Calculated properties

- cubic gallium arsenide, Ir replacing Ga, net spin moment: 1 μB for charge +1, 2 μB for charge 0: HISS (remark: the spin is unsure; such values missed their lab check) lattice relaxation energy in charge state +1, starting from the relaxed structure of charge state 0 0.17 eV, Huang–Rhys factor S for relaxation in charge state +1 from the geometry of charge state 0 11, effective phonon frequency ħΩ for charge state +1 in the +1/0 configuration coordinate diagram 14 meV, lattice relaxation energy in charge state 0, starting from the relaxed structure of charge state +1 0.17 eV, Huang–Rhys factor S for relaxation in charge state 0 from the geometry of charge state +1 11, effective phonon frequency ħΩ for charge state 0 in the +1/0 configuration coordinate diagram 14 meV
- luzonite Ga3AlAs4 [P-43m], Cu on Ga's site, an ordered alloy: DD-RSH-CAM (remark: this method missed its lab check) most positive stable charge state 0.00 e, lowest stable charge state -2 e
- CH2 adsorbed on Mo(110) precovered with 2.9 (CH3)3CN per nm², 1.75 nm² cell: rev-vdW-DF2 shortest interfacial C–Mo bond, adsorbate C to surface Mo 2.19 Å, shortest interfacial H–Mo bond, adsorbate H to surface Mo 2.02 Å, maximum C-H bond length within the adsorbate 1.15 Å
- GeS2 (amorphous), reaction S-S + CH3OH → S-OCH3 + H-S of one molecule with one S-S bond, at one 2.06 Å bond picked as typical, with the attacked S bonded to 1 S and 1 Ge, and the leaving S to 2 S at an angle of 107° to the bond: r2SCAN on r2SCAN+rVV10 geometries (remark: the same calculation in r2SCAN+rVV10 missed its lab check on reaction energies; a learned potential made the glass) reaction energy ΔE referenced to the isolated molecule and the bare glass, negative if favorable 1.02 eV
- amorphous SiO2 surface model (OH coverage = 4.1 nm⁻²), band of the symmetric N-C stretch of CH3 bonded to N (mixed with the rock of CH3 bonded to N; Si-N stretch of N bonded to two C and Si; the higher in wavenumber of 2 such; one mode per cell) at the reacting site after the step O-H* + SiMe2(NMe2)2 → O-SiMe(NMe2)2* + CH4, 1.5 nm² supercell: rev-vdW-DF2 (remark: not checked against measurements; one small patch, and a learned potential made the glass; the product may have lower forms) integrated IR absorption intensity per cell, polarised along the surface normal 9.5 km/mol
- thermal ALD of IrAl on Al/Ir-terminated IrAl(110) from Ir(EtCp)(cod), then Al(CH3CH(CH2)CH3)3, doses: 10 Pa for 2 s then 100 Pa for 10 s, with 5 s purges, cod: 1,5-cyclooctadiene: a mean-field microkinetic model on optB88-vdW//rev-vdW-DF2 (worse than guessing on published processes) (remark: this model missed its lab check; the model has no sink for the precursor's carbon, so any that stays limits growth; no growth of IrAl, with solid C favoured; that may be false, as this functional puts deposition too far uphill) net growth per cycle (GPC) of Al at 200 °C 0.00 atoms/nm², net growth per cycle (GPC) of Ir at 200 °C 0.00 atoms/nm²
- a-In–Ga–Zn–O with cation ratio In:Ga:Zn = 2:1:1, O atom (bonded to 1 In, 1 Ga and 2 Zn; 2.60 Å from the defect) at an O vacancy holding one H (charge -1; as H on metal; the missing O was bonded to 2 In and 1 Ga; nearest metals In at 2.0 Å, In at 2.1 Å, Ga at 2.1 Å, Zn at 2.7 Å and Zn at 3.2 Å): HSE06 on r2SCAN geometries (remark: such values missed their lab check; a learned potential made the glass; it may ionize in a larger cell; metals trap two of the electrons, and in HSE06 such forms are almost never as stable as charge +1) ¹⁷O quadrupole coupling C_Q (eQV_zz/h) -3.47 MHz
- diamond cubic Si [Fd-3m], In on Si's site next to interstitial O, net spin 0 μB at charge +1 and 1 μB at charge 0: DFT-r2SCAN (remark: one charge would lose its carrier to a band; such values missed their lab check) emission FWHM at 0 K for electron capture in charge state +1 0.15 eV
- NbN [P-6m2], Sn migration by the vacancy mechanism, on Nb's site, paired with a vacancy of Nb: DFT-r2SCAN (remark: this method missed its lab check) Ea for diffusion at constant cv 2.87 eV
- InGaZnO4 (R3m) with V on 11.1% of the Zn sites (1.4×10²¹ cm⁻³), crystal with Ga and Zn in separate layers, periodic array of neutral dopants, at the undoped r2SCAN lattice, no spin-orbit coupling: LAK on r2SCAN geometries (remark: the same calculation in HSE06 missed its lab check) theoretical doping-induced band gap change between the host-like band edges 0.199 eV
- the reaction 1/3 [CuI]3(g) + 1/8 Si2H6(g) → Cu(s) + 1/4 SiI4(g) + 3/8 H2(g): r2SCAN+rVV10//rev-vdW-DF2 (remark: this method missed its lab check, putting depositions too far uphill) E_elec(products) − E_elec(reactants) -0.69 eV, free energy change of the reaction at 200 °C, 1 bar of each gas -0.67 eV, free energy change of the reaction at 300 °C, 1 bar of each gas -0.67 eV, free energy change of the reaction at 400 °C, 1 bar of each gas -0.67 eV
- antipolar orthorhombic (Pbca) Hf0.5Zr0.5O2 doped with 3.12 cat.% Ba, charge-compensated by oxygen vacancies on 1.56% of the O sites, film constrained in plane to the (001) net of the polar phase, biaxially strained by +1%, own lowest-energy orientation, alloy modeled by one Zr16Hf15BaO63 SQS: r2SCAN+rVV10 average effective coordination number of O 3.3, average bond length of O 2.140 Å
- SiO2 on strained Si0.75Ge0.25(110) lattice-matched in plane to Si, added F atom (bonded to 1 Si at 1.61 Å; 0.3 Å into the amorphous SiO2 from the interface) at a Si dangling bond (backed by two Si and one Ge) with added F (charge 0; 0.3 Å into the Si0.75Ge0.25 from the interface) in a stack: r2SCAN ΔSCF on HSE06 geometries (remark: atoms' shifts narrowly missed their lab check; one small model of the interface) F 1s line position on the binding-energy scale (Si0.75Ge0.25 VBM at zero, calibrated to one measured line) 685.20 eV
- polar orthorhombic (Pca21) HfO2 with Mg on 3.12% of the cation sites and Nb on 6.25% of the cation sites, stress-free, one quasi-random Hf29Nb2MgO64 cell, single domain, axis 1 the long one and 3 along the polarization as counted from fluorite: r2SCAN+rVV10 (remark: not checked against measurements) elastic tensor component C44 95 GPa, elastic tensor component C55 95 GPa, elastic tensor component C66 136 GPa
- gaseous SiHFBrI, name: bromofluoroiodosilane: binary-encounter-Bethe (BEB) theory on G0W0 levels//ωB97X-D3(BJ) (remark: this method missed its lab check) peak value of the total electron ionisation cross-section Q_ion 13.2 Å²
- β-silicon nitride, Se replacing N, charge -2, spin 1/2, on the N site with 3 Si at a mean 1.74 Å, about C1 symmetry, nucleus: Si with 4 N at 1.69 to 1.75 Å, 5.53 Å from the atom with the most spin: PBEsol on HSE06 geometries (remark: this charge is never the stable one) spin density integrated over the atom's Voronoi cell 0.006 electrons
- amorphous Ga-Zn mixed oxide with a molar Ga-to-Zn ratio of 1:1, O atom (bonded to 1 Ga and 2 Zn; 2.95 Å from the defect) at an O vacancy holding two H (charge 0; as two H on metals; the missing O was bonded to 2 Ga and 1 Zn; nearest metals Ga at 1.7 Å, Ga at 2.9 Å, Ga at 3.1 Å, Zn at 3.6 Å and Ga at 3.7 Å): DFT-r2SCAN (remark: not checked against measurements; a learned potential made the glass; includes a lasting rearrangement of the glass; with the core hole its sign may differ) ΔEB(O 1s, initial state) with respect to the pristine-film O average -0.50 eV, initial-state contribution to the O 1s binding energy shift, referenced to the same atom with no defect present -0.08 eV
- (CH3)3CNH2* → CH3C(CH2)(CH3)NH2* + H* on Ru(0001) already carrying 5.9 × 10¹⁴ CH3/cm², 1.02 nm² surface supercell: optB88-vdW//rev-vdW-DF2 (remark: the same calculation in rev-vdW-DF2 missed its lab check on clean surfaces' barriers; any barrier to entering the layer is left out) transition-state energy relative to the gas-phase reactant -0.16 eV
- aqueous [Fe(C2O4)(OH)(H2O)3]⁻ ion, octahedral, quintet, ligand bound by 2 carboxyl O; ligand, in any protonation state: oxalate: B3LYP-D4/C-PCM with no outer waters harmonic wavenumber of the highest-frequency mode 3837 cm^-1
- bixbyite indium oxide [Ia-3, #206], N replacing O complexed with N replacing O, charge +2, C2 symmetry, local vibrational mode: the only one, mainly a stretch of N-N: RPBE at r2SCAN's lattice (remark: its lab check passed, but had no case like this) harmonic vibrational wavenumber 1328 cm^-1
- the reaction CHNH2* → CHNH* + H* on Al-terminated D023-ZrAl3(110): rev-vdW-DF2 (remark: not checked against measurements) ΔE_rxn (species adsorbed separately) -0.57 eV
- AlMe2(OiPr) adsorbed on θ-TaN(0001), with a full layer of NH in the places of the next N, intact molecule, surface coverage 1.12 nm^-2: vdW-DF2 (remark: an idealized termination) closest bonding distance of adsorbate Al to surface N 2.07 Å
- w-aluminum nitride, O replacing N complexed with Ti replacing Al, charge state -1, C1 symmetry: HSE06 at r2SCAN's lattice mean O–Al distance (defect O to 2 Al neighbours) 1.823 Å
- zinc-blende SiGe [F-43m], Sb on Si's site next to Sn on Ge's site, an ordered alloy, charge +1, atom: Ge with 3 Si at 2.38 to 2.39 Å and 1 Sb at 2.60 Å, 2.6 Å from the defect: HSE06 ΔSCF on r2SCAN geometries (remark: such values missed their lab check; one k-point can split like atoms by about 0.3 eV) Ge 2p core-level shift (CLS) referenced to the ideal bulk crystal 0.52 eV
- fluorinated anatase TiO2(101), with 5.2 terminal F and 5.2 bridging F per nm², recoil ejection of TiF from the surface, TiF incl. shared ligands, outward surface-normal kick, 5 Ti-O, 1 F-Ti surface bonds, Ti 2.80 Å below the top atom, 1.16 nm² cell, 0 K: HSE06 on r2SCAN geometries (remark: not checked against measurements) unrelaxed removal energy of neutral TiF (all atoms fixed) 18.15 eV
- an O vacancy in amorphous In-Ga oxide (In:Ga = 3:1), 180-atom sample no. 5: HSE06 (relaxed in HSE06) + transition-state theory with r2SCAN prefactors (remark: a learned potential made the glass; not checked against measurements; corrected for the glass's own relaxation) log D (base 10, D in cm²/s) for the +2 charge state at 100 °C -21.4
- WZ Al0.67Sc0.33N(0001) between (0001)-oriented ruthenium plates with no voltage across them, 8 cation planes thick, ordered alloy with zigzag chains of the rarer cation, hcp Ru strained to fit the film, abrupt single-domain model, with 1/3 N added for each outermost cation at its top interface: RPBE on r2SCAN+rVV10 geometries (remark: not checked against measurements) ferroelectric modulation of the two-interface mean electron barrier (P↑ minus P↓) -0.18 eV, excess energy of the P↑ state over the P↓ state -1.15 J/m^2
- a-In–Ga–Zn–O with cation ratio In:Ga:Zn = 5:1:3, In atom (neighbours O at 2.02, 2.07, 2.26 and 2.27 Å; H at 1.79 Å; nearest metal Zn at 3.31 Å; 1.79 Å from the defect) at an O vacancy holding two H (charge +2; as one H on metal and a hydroxyl; the missing O was bonded to 2 In, 1 Ga and 1 Zn; nearest metals In at 2.2 Å, Zn at 2.2 Å, In at 2.3 Å, Ga at 2.3 Å and In at 3.4 Å): LAK ΔSCF on r2SCAN geometries (remark: not checked against measurements; a learned potential made the glass; without the cell's charged background, about 0.2 eV higher per unit of positive charge) ΔEB(In 3d) with respect to the pristine-film In average 0.13 eV
- adsorbed Sb monomer on clean NiSi(010) (Miller indices referred to the Pnma cell with shortest edge b): transition-state theory on RPBE with r2SCAN+rVV10's prefactor (remark: the same calculation in r2SCAN+rVV10 missed its lab check on barriers; probably depends on the cell's size; the thin slab distorts; the surface is metastable, as it has a lower form) jump rate per path in the next-easiest direction after the easiest at 25 °C 9.8 s⁻¹, jump rate per path in the next-easiest direction after the easiest at 100 °C 1900 s⁻¹, jump rate per path in the next-easiest direction after the easiest at 250 °C 810000 s⁻¹, jump rate per path in the next-easiest direction after the easiest at 400 °C 2.3e+07 s⁻¹
- amorphous In-Zn mixed oxide with a molar In-to-Zn ratio of 1:2, O atom (neighbours Zn at 1.94 Å (which has 4 O), Zn at 2.03 Å (3 O), In at 2.11 Å (5 O), Zn at 2.22 Å (5 O); 3.25 Å from the defect) at an O vacancy (charge 0; the missing O was bonded to 3 In and 2 Zn; nearest metals Zn at 1.6 Å, In at 1.9 Å, In at 2.4 Å, Zn at 2.4 Å and In at 2.7 Å): r2SCAN with a full core hole (remark: such values missed their lab check; a learned potential made the glass; includes a lasting rearrangement of the glass) O K-edge XAS onset shift vs. the same atom in the defect-free structure -0.73 eV, E_centroid(with defect) − E_centroid(without defect) for the same atom's O K-edge absorption 0.19 eV
- wurtzite ZnO with Sc on 8.33% of the cation sites and compensating vacancies on 4.17% of the cation sites, stress-free, one quasi-random Zn42Sc4O48 cell: r2SCAN+rVV10 density ρ 5.412 g/cc, effective polar phonon frequency (⊥ c) 411 cm^-1, effective polar phonon frequency along the c axis 306 cm^-1
- amorphous In-Ga-Zn oxide (In:Ga:Zn = 1:3:6), Ga atom (bonded to 4 O at 1.83 to 1.89 Å) (the 2nd highest in coupling of 3 such), defect-free, quenched sample 5: LAK on r2SCAN geometries (remark: such values missed their lab check; a learned potential made the glass) gallium-71 quadrupolar coupling C_Q 11.8 MHz